DFT results

| Compound | Space group | Theory | Remark | Result |
|---|---|---|---|---|
| LaY2Ir2PtZn3 | Amm2, No. 38 | r2SCAN meta-GGA | - | bulk modulus 110 GPa |
| Cs2KPb2Cl7 | I4/mmm | r²SCAN+rVV10 | - | electrons per atom (filled shells, Pb 6p) 1.3; electrons per atom (filled shells, Cl 3p) 5.6; band centre from the valence band top (filled shells, Cl 3p) -2.58 eV |
| Rb2Sb2OF10 | P21/c, No. 14 | r2SCAN meta-GGA | - | mean electron effective mass 0.87 m_e |
| C10H10ClCrNO3 | P-1, No. 2 | r²SCAN+rVV10 | - | electrons per atom (filled shells, N 2p) 3.4; band centre from the valence band top (filled shells, N 2p) -6.39 eV; electrons per atom (filled shells, H 1s) 0.7; band centre from the valence band top (filled shells, H 1s) -5.29 eV; electrons per atom (filled shells, Cr 3d) 4.0; band centre from the valence band top (filled shells, Cr 3d) -3.93 eV |
| Mg3Ga4Al | Pmma, No. 51 | r2SCAN meta-GGA | - | reflectance (450 nm) 83 %; reflectance (550 nm) 81 %; reflectance (633 nm) 84 %; reflectance (650 nm) 84 % |
| Am2(CN2)Cl2 | C2/m, No. 12 | r2SCAN meta-GGA | - | electrons per atom (filled shells, Am 6d) 1.0; band centre from the valence band top (filled shells, Am 6d) -6.19 eV; electrons per atom (filled shells, Am 5f) 6.9; band centre from the valence band top (filled shells, Am 5f) -0.46 eV; electrons per atom (filled shells, C 2p) 1.9; band centre from the valence band top (filled shells, C 2p) -7.87 eV |
| pilsenite (Bi4Te3) | - | r²SCAN+rVV10 | - | states at the Fermi level 0.020 per eV per atom |
| Fe2CoPdPt4 | P4mm, No. 99 | r2SCAN meta-GGA | metallic, and in good metals electrons carry most of the heat | bulk over shear modulus 2.58; longitudinal sound speed 4.63 km/s; transverse sound speed 2.34 km/s; mean sound speed 2.63 km/s; Debye temperature 324 K; minimum lattice thermal conductivity 0.89 W/(m K) |